First-principles data

When SnCdMgGeO$_{6}$ (space group R3) (uniaxial strain ∥ [1-100]: +2%) is calculated with PET-MAD-S 1.6 (machine-learned potential), the volume per atom is 11.0 Å^3/atom. We ran PBEsol on MnNbBaAs$_{2}$ (space group I-4m2) and found that its volume per atom is 21.7 Å^3/atom. We ran LDA on CeYCo4Si4 (space group C2/m) (-1% biaxial strain in the (001) plane) and found that its ΔE vs. the undeformed cell is 2.860 meV per atom and its average in-plane stress (tensile positive) is -3.162 GPa. When β-zinc pyrovanadate (uniaxial strain ∥ [100]: -1.2%) is calculated with PBEsol, the average electron effective mass is 1.35 m_0. We ran SevenNet-l3i5 (machine-learned potential) on CdSrOTe (space group Cmcm) and found that its volume per atom is 24.6 Å^3/atom. When BVO$_{4}$ (space group Cmmm) (at p = 15 GPa) is calculated with PBEsol, the DOS within ~0.2 eV of E$_{F}$ is 0.135 states/eV per atom. We ran PBEsol on titanium orthosilicate (TiSiO$_{4}$) (space group F-43m) (at p = 4 GPa) and found that its total (electronic + ionic) dielectric constant is 4.8. In experiments on Ti0.5Si0.5O2 (alloy), the static permittivity is 23 (sol-gel film calcined at 600 C, 0.5 kHz to 13 MHz, approximate). When Co$_{4}$B$_{3}$ (space group C2/c) (uniaxial strain ∥ [010]: +3%) is calculated with PBEsol, the lattice constant a is 6.185 Å, the b-axis length is 4.990 Å, the c is 7.454 Å, the theoretical density is 7.850 g/cm3, the average nearest-neighbor distance ⟨d$_{NN}$⟩ is 1.949 Å and the distance from boron to the closest atom in its first coordination shell is 1.871 Å.